LDA on r2SCAN+rVV10 geometries predicts that a Pca2_1 Hf0.5Zr0.5O2 (111) slab in vacuum (6 cation layers) (Ps along c, interleaved Hf and Zr atomic layers, nothing adsorbed) (remark: not checked against measurements; includes the effect of the field from its faces' net charge) has a surface excess energy per unit area relative to the parent crystal, averaged over both sides of 1.620 J m⁻² and a relative energy ΔE referenced to monoclinic P21/c bulk of 425.8 meV per cation.
LDA on r2SCAN+rVV10 geometries gives a Pca2_1 ZrO2 (101) slab in vacuum (8 cation layers) (polar axis [001], HCl-covered surfaces (3 HCl/37 Å² each)) (remark: not checked against measurements; includes the effect of the field from its faces' net charge; it may have no barrier to the lower form; only metastable) a slab energy in excess of the bulk crystal and free HCl at 0 K, divided by the total area of both surfaces of -0.253 J m⁻², a relative energy ΔE taking the bulk m-phase (P21/c) and isolated HCl at 0 K as zero of -33.1 meV per cation and a total-energy change on adsorption per HCl added to the pristine slab (negative if stabilizing) of -1.756 eV.
LDA on r2SCAN+rVV10 geometries predicts that a free-standing HfO2 slab (parent phase: tetragonal P42/nmc, orientation: (110), cation layers: 6) (Miller indices referred to a 3.6 × 3.6 × 5.2 Å cell, 1 NH3 adsorbed per 26 Å² surface cell on each side) (remark: not checked against measurements; the film left that phase as it relaxed, and what it became depends on the search) has a slab energy in excess of the bulk crystal and free NH3 at 0 K, divided by the total area of both surfaces of 0.321 J m⁻² and a relative energy ΔE taking the bulk m-phase (P21/c) and isolated NH3 at 0 K as zero of 201.5 meV per cation.